α-Al<sub>2</sub>O<sub>3</sub>, substitutional N on the O site adjacent to substitutional Y on the Al site, charge 0, spin 1/2, about C1 symmetry, nucleus: O with 3 Al at 1.81 to 1.96 Å and 1 Y at 2.06 Å, 4.22 Å from the atom with the most spin
functional: HSE06 hybrid DFT
net p-electron spin within the atom's projector augmented-wave sphere: 0.012 electrons

polar orthorhombic HfO<sub>2</sub> (space group Pca2<sub>1</sub>, No. 29), native O interstitial adjacent to a native O interstitial, charge -1, spin 1/2, about C1 symmetry, nucleus: O with 3 Hf at 2.03 to 2.29 Å, 4.03 Å from the atom with the most spin
functional: HSE06 hybrid DFT
remark: this charge is never the stable one; the electron may be partly the host's own
net p-electron spin within the atom's projector augmented-wave sphere: 0.021 electrons